First-principles data

crystal & system & theory & remark & result \\
\hline
the aqueous cleavage of the Si-O bond of Si(OSiH3)(OH)2-OSiH3 (a cluster model of SiO2) by water & 6 further explicit waters, in pure water, associative path & r²SCAN-D4/SMD//B3LYP-D4 & this method missed its lab check; in ωB97M-V/SMD it lies below a neighboring minimum, so is no barrier from that side & G(TS1) − G(separated reactants) for Si–O bond formation with H transfer at 25 °C 58.4 kJ mol⁻¹; free energy of the third transition state (Si-O bond breaking) with respect to the isolated reactants at 25 °C 66.5 kJ mol⁻¹ \\
aq. H2SO5 oxidation of Si(GeH3)2(OH)-GeH3 (Si-Ge bond, SiGe cluster model) & stepwise oxidation by 1 molar preassociated etchant with 3 added explicit waters & LC-ωPBE-D3(BJ)/SMD//B3LYP-D4 & this method missed its lab check; in ωB97M-V/SMD it lies below a neighboring minimum, so is no barrier from that side & first transition-state Gibbs energy referenced to infinitely separated reactants (silicon–oxygen bond formation and 2 hydrogen transfers, 25 °C) 61.8 kJ mol⁻¹ \\
Si-Si bond cleavage in SiF3-SiH2F (a cluster model of silicon) by OH⁻ in aqueous solution & 3 additional explicit water molecules, 1 M etchant, associative mechanism & LC-ωPBE-D3(BJ)/SMD//B3LYP-D4 & this method missed its lab check; no saddle was found, so a constrained structure stands in for it & first transition-state free energy referenced to the reactants at infinite separation (silicon–oxygen bond formation, 25 °C) 30.9 kJ mol⁻¹ \\
reaction of H3O⁺(aq) with the AlSb model cluster Al(OH)2(H2O)-SbH2 that hydrolyzes the Al–Sb bond & 3 additional explicit water molecules, 1 M etchant, hydrolysis & ωB97M-V/C-PCM//B3LYP-D4 & this method missed its lab check; includes the metal's uptake of water; the metal may hold too few waters & ΔG(TS1) relative to the separated reactants, Al-Sb bond breaking, 25 °C 15.6 kJ mol⁻¹; Gibbs energy of the intermediate relative to the separated reactants, with the bond broken and no new group other than water on the metal, 25 °C -17.4 kJ mol⁻¹; Gibbs energy ΔG of transition state 2 (transfer of hydrogen) relative to the infinitely separated reactants at 25 °C -15.3 kJ mol⁻¹; Gibbs energy ΔG of the post-reactive complex relative to the reactants at infinite separation (25 °C) -68.3 kJ mol⁻¹ \\